Calculated properties

hafnium hydride (Hf$_4$H) [#156] was studied in r2SCAN, where its volume equals 18 Å³ per atom. OSb$_3$Y$_4$ [#122] was studied in r2SCAN, where its formation energy equals -1.7 eV per atom. Within r2SCAN, Pb3Ru3O11 [Pn-3] is found to have a volume of 13 Å³ per atom. The (021) surface of Y3AuO6 [Cmmm] was studied in PBEsol, where its surface energy equals 1.0 J/m². Within HSE06, GeNb$_2$Te$_4$ [#14] is found to have a theoretical least direct gap of 0.50 eV and a theoretical band gap with spin-orbit coupling of 0.17 eV. BiCuO$_2$PbSe [#129] was studied in r²SCAN+rVV10, where its density equals 9.10 g/cm³, its energy above competing phases equals 13 meV/atom and its cohesive energy equals 3.96 eV/atom. Within derived from HSE06, and from the study of doping limits (r²SCAN, against HSE06's band edges), MgCdPtO4 [P4122] is found to have a span between the two doping limits of 1.57 eV. Within r2SCAN, Chevrel-phase Mo$_6$S$_8$Y [#148] is found to have a net magnetic moment of 0.0 μB per atom.